First-principles data

## copper silver titanium telluride Cu₂Ag₂TiTe₄ in No. 5
DFT (PBEsol) results
median energy of optical excitations: 2.559 eV
excess enthalpy over a mechanical mixture of I4̄2m Cu₄TiTe₄ and I4̄2m Ag₄TiTe₄: 0.776 meV atom⁻¹
orientationally averaged effective hole mass (harmonic average): 0.601 m_0

## InO₃Si in No. 162
DFT (PBEsol) results
median energy of optical excitations: 8.439 eV

## lithium copper titanium telluride LiCu₃TiTe₄ in No. 215
DFT (PBEsol) results
median energy of optical excitations: 3.257 eV

## IrP2 in P21/c
evGW0@r²SCAN results
median energy of optical excitations: 5.096 eV

## FMgNaO₄S in No. 15
r2SCAN meta-GGA results
median energy of optical excitations: 14.13 eV

## lanthanum orthoantimonate (LaSbO₄) in No. 15
HSE06 hybrid DFT results
median energy of optical excitations: 10.79 eV

## rubidium cesium gold arsenide RbCsAu₄As₂ in No. 22
r2SCAN meta-GGA results
median energy of optical excitations: 2.494 eV

## Cu2CdGeSe2S2 in Fmm2
HSE06 hybrid DFT results
median energy of optical excitations: 5.273 eV

## Ag₂Al₂SSe₃ in No. 5
r2SCAN meta-GGA results
median energy of optical excitations: 6.081 eV

## cadmium mercury sulfide Cd₂HgS₃ in No. 44
HSE12 results
median energy of optical excitations: 6.771 eV

## Ag2CdSnTe2SSe in P1
HSE06 hybrid DFT results
median energy of optical excitations: 4.945 eV
excess enthalpy over a mechanical mixture of Cm Ag₂CdSnS₃Se and Cm Ag₂CdSnTe₃Se: 7.674 meV atom⁻¹

## SOD-zinc oxide, neutral oxygen self-interstitial, 24 atoms/cell
DFT (PBEsol) results
median energy of optical excitations: 7.628 eV

## Cu₂Ga₂S₃Se₂Zn in No. 8
DFT (PBEsol) results
median energy of optical excitations: 4.504 eV
excess enthalpy over a mechanical mixture of Cm Cu₂ZnGa₂S₅ and Cm Cu₂ZnGa₂Se₅: 7.153 meV atom⁻¹

## SnPtTeS3 in P1
rev-vdW-DF2 results
median energy of optical excitations: 2.542 eV
excess enthalpy over a mechanical mixture of C2/m SnPtTe₄ and C2/m SnPtS₄: 8.379 meV atom⁻¹

## NP₇Si₈ in No. 8
HSE06 hybrid DFT results
median energy of optical excitations: 5.071 eV

## cubic magnesium silicide
r2SCAN meta-GGA results
median energy of optical excitations: 3.207 eV

## Al₄As₂CdSb₂Se in No. 6
B1WC results
median energy of optical excitations: 4.786 eV

## Li2ZnGeS4 in C2
DFT (PBEsol) results
median energy of optical excitations: 6.199 eV

## cadmium magnesium zinc oxide CdMgZn₃O₅ in No. 1
HSE06 hybrid DFT results
median energy of optical excitations: 9.583 eV

## rock-salt CdS in Fm-3m
HSE06 hybrid DFT results
median energy of optical excitations: 5.556 eV

## SrCaZnS3 in Cmcm
HSE06 hybrid DFT results
median energy of optical excitations: 7.322 eV

## Ba3SiS3O2 in Cmm2
TASK results
median energy of optical excitations: 8.787 eV

## Sr2MgH6 in P-3m1
HSE06 hybrid DFT results
median energy of optical excitations: 7.243 eV

## calcium magnesium telluride Ca₂MgTe₃ in No. 71
TASK results
median energy of optical excitations: 6.441 eV